Calculated properties

Formula & Space group & System & Functional & Result \\
\hline
GeSi3C3Sn & P3m1 & neutral Si vacancy (site 2 of 3), 32-atom cell, from the pure elements & PET-OMAD-S (machine-learned potential) & defect formation energy -0.1 eV \\
B2 AlRu & - & neutral antisite Al on the Ru sublattice (AlRu), 32-atom cell & DFT-PBEsol & density of electronic states g(E) within roughly 0.4 eV on either side of the Fermi level 0.644 states/eV per atom \\
monoclinic Ga₂InN₃(010) slab & Cm & 5.0 Å film & DFT-PBE & calculated electronic band gap 0.6 eV \\
hcp Zr & - & - & DFT-PBE & density of electronic states g(E) within roughly 0.2 eV on either side of the Fermi level 1.000 states/eV per atom; Fermi velocity averaged over the Fermi surface 2.957 10⁵ m/s \\
BiInSb2Te6 & Cm & - & PBE+D3(BJ) & enthalpy of formation -0.2 eV per atom \\
beta-Ge₃N₄ & - & neutral vacancy on the N sublattice (VN) (site 2 of 2), 28-atom cell, N-rich & MACE-MPA-0+D3(BJ) (machine-learned potential) & defect formation energy 2.2 eV \\
vacancy-ordered double perovskite Cs₂I₆Sn & - & substitutional Cl impurity at the I site (ClI), 1 in 24 & DFT-PBE & lattice parameter a 12.01 Å; mean nearest-neighbor distance d_NN of the dopant site 2.503 Å; ΔV_atom/V_atom -0.852 % \\
rhombohedral CdTe₂Zn & R3m & - & r2SCAN+D3(BJ)-ATM & calculated maximum bandgap in the neighbourhood of the Fermi energy 1.264 eV; calculated occupied-unoccupied gap 1.264 eV \\
BaSrTi2O6 & P4/mmm & neutral O vacancy (site 1 of 3), 30-atom cell & DFT-PBE & average outward displacement of the defect's nearest neighbors 0.159 Å; maximum change in position of a host atom 0.162 Å \\
orthorhombic Si₄TiV(110) slab & F222 & 8.1 Å film & revPBE & work function φ 4.0 eV \\
orthorhombic MoTe₄W & Pmma & neutral antisite Mo on the W sublattice (MoW), 24-atom cell & rev-vdW-DF2 & average outward displacement of the defect's nearest neighbors -0.003 Å; maximum change in position of a host atom 0.004 Å \\
hexagonal AuGaHf(11-20) slab & P-6m2 & 4.5 Å film & DFT-PBE & average distance from each atom to its closest neighbor 2.842 Å; geometric slab thickness excluding atomic radii 2.790 Å; min. internuclear distance 2.818 Å \\